According to PBE, wurtzite aluminum antimonide has a polycrystalline shear modulus in the Voigt-Reuss-Hill approximation of 28.48 GPa, an isotropic Young's modulus in the Voigt–Reuss–Hill (VRH) scheme of 71.76 GPa, an elastic constant C11 of 91.76 GPa, an elastic constant C12 of 33.09 GPa and an elastic constant C13 of 23.32 GPa. In the lab, AlSb (F-43m) shows a shear modulus of 32.5 GPa (isotropic average) and a Young's modulus of 83 GPa (polycrystal, 298 K).

At the optB86b-vdW level, HgCdSTe (R3m) (remark: doubtful: it includes the strain energy of another functional's geometry) shows a heat of formation of -0.31 eV/atom.

At the GLLB-SC level, boron nitride (Fmm2) (biaxially strained by -3.6% in the (010) plane) shows a computed band gap of 6.25 eV. Measurements on unstrained BN (hexagonal (α-BN), P63/mmc) find a band gap of 6.0 eV (approximate).

At the PBEsol level, wurtzite SiGe (P63mc) shows a volume of 21.4 Å3/atom.

According to PBEsol, Cs2FCl (R-3m) has a polycrystalline shear modulus in the Voigt-Reuss-Hill approximation of 7.94 GPa, an isotropic Young's modulus in the Voigt–Reuss–Hill (VRH) scheme of 20.90 GPa, an elastic constant C11 of 26.79 GPa, an elastic constant C12 of 13.37 GPa and an elastic constant C13 of 15.38 GPa.

According to AM05, HfSi5C4Ge2 (Pmm2) (remark: doubtful: the average over energy may be far from the value at the Fermi level itself, and can even change the other way) has an average DOS within approximately ±0.4 eV of the Fermi level of 0.188 states/eV per atom.

At the revTPSS level, Cd5HgTe6 (C2/m) shows an average DOS within approximately ±0.4 eV of the Fermi level of 0.184 states/eV per atom.

According to PBEsol, Ge2ZrSiO6 (Pmm2) (in the unit cell of Ge2ZrTiO6) has a nearest-neighbor distance averaged over all atoms of 1.863 Å and a first-shell ⟨d⟩ at the Si site of 1.606 Å.